intermetallic AuCd₃ in P6₃cm; r²SCAN; electrons per atom (filled shells, Au 5d) 9.8; band centre from the Fermi level (filled shells, Au 5d) -5.02 eV; electrons per atom (filled shells, Cd 4d) 10; band centre from the Fermi level (filled shells, Cd 4d) -9.41 eV
strontium calcium arsenide (Sr₅CaAs₄) in Immm; r2SCAN+rVV10; field gradient Vzz (Ca) 5.24 ×10²¹ V/m²; field gradient's asymmetry (Ca) 0.14; quadrupole coupling size (Ca) 5.17 MHz; highest NQR line (Ca) 1.11 MHz
Ca₂Mn₂Si₃O₁₂ in I4₁/acd; r2SCAN+U; volume 10.8 Å³/atom
manganese palladium antimonide (Mn₃Pd₁₂Sb) in P4/mmm; r²SCAN; magnetisation 0.71 T; spin polarisation at Fermi level -38 %
NaCmF4 in P3; r²SCAN; calculated band gap with spin-orbit coupling 3.90 eV
intermetallic Sc₅AlSn₃ in P6₃/mcm; r²SCAN; log moment slope with log volume 2.65; hydrostatic bulk modulus 76.4 GPa
cesium mercury telluride (CsHgTe) in Immm; r2SCAN+rVV10; electron mass (along a) 0.17 m_e; electron mass (along c) 0.20 m_e; electron mass (along b) 24 m_e
titanium aluminum antimonide (Ti₁₂Al₃Sb) in Pmmm; r²SCAN; electrons per atom (filled shells, Sb 5p) 3.8; band centre from the Fermi level (filled shells, Sb 5p) -4.06 eV
intermetallic SrLa₂Ag₂ in Cmcm; r²SCAN; reflectance (450 nm) 46 %; reflectance (550 nm) 53 %; reflectance (633 nm) 62 %; reflectance (650 nm) 62 %
SiBiP in P3m1; r2SCAN+rVV10; reflectance (450 nm) 41 %; reflectance (550 nm) 37 %; reflectance (633 nm) 26 %; reflectance (650 nm) 27 %
rubidium erbium indium iodide (Rb₂ErInI₆) in R3̄; HSE06 (remark: 4f levels left out); calculated least direct gap 3.23 eV; calculated band gap with spin-orbit coupling 3.12 eV; calculated least direct gap with spin-orbit coupling 3.12 eV
AcH₂F₆ in C2/m; r²SCAN; energy above hull 88 meV/atom; cohesive energy 4.21 eV/atom; density 5.02 g/cm³; formation energy with spin-orbit coupling -2.709 eV/atom